* Ag2MnWO6 (space group R3): PBE0-1/3 magnetic moment per atom 0.30 μ_B/atom
* TiPd2 (space group I4/mmm, No. 139), at p = 5 GPa: PET-OMAD-S (machine-learned potential) mean atomic volume 14.5 Å3/atom
* La4RhLi3 (space group Pmm2, No. 25): DFT (PBEsol) mass density 5.204 g/cm^3, ⟨dNN⟩ 2.884 Å, a 3.745 Å, lattice parameter b 4.914 Å, unit-cell parameter c 11.78 Å, mean distance between the Li site and its first-shell neighbors 3.007 Å
* NbFeIrNi (space group Pmmm, No. 47), magnetic ordering: 120° spiral: DFT (LDA) electronic density of states near the Fermi level (within about 0.4 eV) 0.833 states/eV per atom, largest on-site spin moment 1.265 Bohr magnetons, energy relative to the FM-initialized state 45.97 meV per Fe atom
* FeCo5Ga2 (space group I4/mmm, No. 139): DFT (LDA) magnetic moment per atom 1.09 μ_B/atom
* TaAsP (space group P2/c), +1.6% uniaxial strain along [010], other dimensions held: DFT (PBEsol) elastic strain energy 3.226 meV per atom, uniaxial stress (tension positive) 4.076 GPa
* Zr6CuSn (space group Pm-3, No. 200): DFT (r2SCAN) Poisson's ratio (Voigt–Reuss–Hill average) 0.271, polycrystalline longitudinal sound velocity 5.021 km/s, transverse sound velocity vt of the polycrystalline aggregate 2.816 km/s, Debye temperature (elastic) 337.0 K
* Mg4NiSTe4 (space group I-4, No. 82): PET-OMat-S (machine-learned potential) formation energy from the elements -0.72 eV atom⁻¹
* La3Al15Hf5O37 (space group Cc): hybrid DFT (HSE06) (remark: doubtful: the cells may differ in a second way, such as a distortion that only some of them made, so their differences needn't come from the stated change) theoretical band gap Eg 5.73 eV
* C7H8N4Te (space group P2_1, No. 4): MACE-MPA-0+D3(BJ) (machine-learned potential) (remark: without LO-TO splitting) maximum zone-center phonon frequency (no LO-TO splitting) 3161 cm⁻¹
* CrTi2HfC2N2 (space group Cm, No. 8), Cm ordering, 29% unlike pairs: PET-OMat-S (machine-learned potential) mean atomic volume 10.3 Å3/atom
* MgNiSn2O6 (space group R3, No. 146), ferromagnetic (10-10) planes stacked antiferromagnetically: hybrid DFT (HSE06) largest on-site spin moment 1.736 Bohr magnetons
* Lu2O (space group P-3m1): r2SCAN+rVV10 (remark: doubtful: it includes the strain energy of another functional's geometry) formation energy from the elements -2.01 eV atom⁻¹
* V5Se4 (space group I4/m, No. 87): DFT (LDA) electronic density of states near the Fermi level (within about 0.2 eV) 0.782 states/eV per atom
* Mn5CoSi6 (space group Immm, No. 71): DFT (PBEsol) (remark: not the ground state) theoretical band gap Eg 0.00 eV
* Cu5InF8 (space group C2/m, No. 12): hybrid DFT (HSE06) mass density 4.547 g/cm^3, ⟨dNN⟩ 1.936 Å, a 10.00 Å, lattice parameter b 6.672 Å, unit-cell parameter c 7.376 Å, conventional-cell β 119.9 degrees